[HSE06] CuBi2ReO6 (C2/m, #12): formation energy = -1.05 eV per atom
[MS-PBEl] HfNbInC (P-3m1, #164): formation energy = -0.63 eV per atom
[GGA-PBEsol] Sc6RhP2 (P-62m, #189): formation energy = -0.93 eV per atom
[mBEEF] Sr2PdGa3 (Pmm2) (remark: doubtful: it includes the strain energy of another functional's geometry): formation energy = -0.62 eV per atom
[r²SCAN] Si5Se7 (C2/m, #12) (remark: doubtful: it relaxed to a cell whose proportions differ from the given one's by over 8%): formation energy = -0.12 eV per atom
[GGA-PBEsol] ordered Rb0.5K0.5H (R3m, #160): formation energy = -0.18 eV per atom
[PET-OMat-S (machine-learned potential)] In2Te (Cmcm, #63): formation energy = -0.20 eV per atom [expt.: In2Te (phase not stated): formation enthalpy = -19 kcal/mol (298 K)]
[r²SCAN-L] ZrTa3Cr8 (P-4m2): formation energy = -0.05 eV per atom
[TPSS] CuInSiTe4 (I-4, #82): formation energy = -0.13 eV per atom
[MS-PBEl] Ba2SnOS3 (Immm): formation energy = -1.63 eV per atom
[r²SCAN] Pt7In (Fm-3m, #225): formation energy = -0.22 eV per atom
[r²SCAN+SOC] Li2CdGeS3Se (Cm, #8) (remark: doubtful: it includes the strain energy of another functional's geometry): formation energy = -0.98 eV per atom
[rSCAN] Sc4Hf2AlInC2 (I4/mmm) (remark: doubtful: it includes the strain energy of another functional's geometry): formation energy = -0.74 eV per atom
[GGA-PBEsol] CdGaAlSeS2Te (P1): formation energy = -0.67 eV per atom
[WC] Pb2HgSSe2 (Imm2, #44) (remark: doubtful: it includes the strain energy of another functional's geometry): formation energy = -0.37 eV per atom
[MS2] Ag2TiSe3 (Imm2, #44): formation energy = -0.46 eV per atom
[r²SCAN+SOC] HfTiCu (I4mm, #107): formation energy = -0.13 eV per atom
[r²SCAN] InTaO4 (Cmmm): formation energy = -2.61 eV per atom
[r²SCAN+D3(BJ)] Ca4ClF7 (Pm, #6) (remark: doubtful: it includes the strain energy of another functional's geometry): formation energy = -3.99 eV per atom
[PET-OMat-S (machine-learned potential)] TaAs2 (P6222, #180): formation energy = -0.12 eV per atom
[HSE06] RbSbF6 (Fm-3m, #225): formation energy = -2.66 eV per atom
[GGA-PBEsol] Sc4NbV3Si4 (I-42m, #121): formation energy = -0.67 eV per atom
[BLYP] LuCoH6 (R-3m): formation energy = -0.34 eV per atom
[r²SCAN] TaIrSi (F-43m, #216): formation energy = -0.84 eV per atom
[r²SCAN] Hf2TiMoN4 (P2/m, #10): formation energy = -1.51 eV per atom
[GGA-PBEsol] LaAuO3 (Ama2, #40): formation energy = -1.96 eV per atom
[r²SCAN+rVV10] Ba2PdCuP2 (P-6m2, #187): formation energy = -0.99 eV per atom
[BEEF-vdW] BaMg4La (F-43m, #216): formation energy = -0.08 eV per atom
[GGA-PBEsol] Sr3Mg2CoO6 (C2, #5): formation energy = -2.33 eV per atom
[r²SCAN] Zn2PtAg (P4/mmm): formation energy = -0.32 eV per atom
[SevenNet-0 (machine-learned potential)] ZnPb3Te4 (R3m, #160) (remark: doubtful: it relaxed to a cell whose proportions differ from the given one's by over 8%): formation energy = -0.36 eV per atom
[HSE06] LaSnSbSe6 (P312, #149): formation energy = -0.65 eV per atom